Within DFT (PBEsol), Pd3Tl2Te2 (palladium thallium telluride) [R-3m] is found to have a rise of pressure for each kelvin at fixed volume and 300 K by PBEsol of 3.53 MPa/K.
intermetallic PaRu [Cmcm] was studied in DFT (PBEsol), where its rise of pressure for each kelvin at fixed volume and 300 K by PBEsol equals 3.78 MPa/K and its absolute value of the mean linear thermal expansion at 300 K by PBEsol equals 8.0 10⁻⁶/K.
ZrOsP [P-62m] was studied in DFT (PBEsol), where its rise of pressure for each kelvin at fixed volume and 300 K by PBEsol equals 6.68 MPa/K and its absolute value of the change of pressure for each kelvin at fixed volume and 300 K by PBEsol equals 6.68 MPa/K.